Simulation summary

* (101)-oriented alpha-cristobalite SiO2 with 4.9 Q3 Si-OH surface sites per nm², band of the bend of OH bonded to Si (mixed with the Si-O stretch of OH bonded to Si; motion of the slab's own bonds; the lower in wavenumber of 2 such; 2 modes per cell) at the reacting site after the step O-SiMe3* + AlCl3 → O-AlCl2* + SiMe3Cl (earlier: SiMe3(NMe2) binds at O-H and loses NMe2 as HNMe2), 1.6 nm² cell: r²SCAN+rVV10 (remark: not checked against measurements; the product may have lower forms) infrared intensity (per cell, field normal to the surface) 44 km/mol